Q: What does MACE-MPA-0 (machine-learned potential) give for an ordered Na1.5Li1.5Sb(11-20) slab in P3m1, no. 156 (10.1 Å film)?
A: The specific surface energy is 0.33 J/m².

Task: estimate the PBE result for an indium nitride(11-20) slab (7.2 Å film).
Answer: electron affinity χ 4.82 eV
As measured, InN (P63mc) has an electron affinity of 5.8 eV (approximate).

Q: What does PBE give for a LuTiO3Cl(100) slab in C2/m, no. 12 (14.3 Å film)?
A: The electron affinity χ is 5.10 eV.

Q: What does PBEsol give for the neutral Si_W defect (next to 2 Ge and 8 Si) in ordered WGe0.75Si1.25 in Amm2, no. 38 (24-atom cell, from the pure elements)?
A: The defect formation energy is 4.17 eV.

Task: estimate the PBE result for the neutral V_As defect (site 3 of 3) in a sheet of ordered SiAs0.5P0.5 (36-atom cell).
Answer: thickness between the outermost atoms 4.909 Å, average displacement of first-nearest-neighbor atoms away from the defect site -0.195 Å and maximum atomic displacement in the host lattice 0.530 Å

Task: estimate the MACE-MPA-0 (machine-learned potential) result for In2Al3As5 in Imm2.
Answer: E_form -0.37 eV atom⁻¹

Task: estimate the PBE result for a zinc silicon nitride(11-20) slab in R3m, no. 160 (6.1 Å film).
Answer: ionization potential (IP) 5.63 eV

Task: estimate the MACE-MPA-0 (machine-learned potential) result for a TiHfCN(11-20) slab in R3m, no. 160 (4.7 Å film).
Answer: specific surface energy 3.10 J/m²

Q: What does rev-vdW-DF2 give for the neutral H_i defect in ordered TiSe0.5S0.5 in Imm2, no. 44 (32-atom cell)?
A: The DOS near E_F (about ±0.4 eV) is 0.370 states/eV per atom.

Q: What does PBE+D3(BJ) give for a 2D form of ordered InSe0.5S0.5 in Pm, no. 6 (1 layer)?
A: The cleavage energy E_cl is 0.30 J/m².

Q: What does PBE give for an IrIn2(010) slab in Fddd, no. 70 (7.5 Å film)?
A: The specific surface energy is 0.94 J/m².

Task: estimate the PET-MAD-S 1.6 (machine-learned potential) result for SnGeBi3SbTe8 in Cm (remark: doubtful: it includes the strain energy of another functional's geometry).
Answer: E_form -0.20 eV atom⁻¹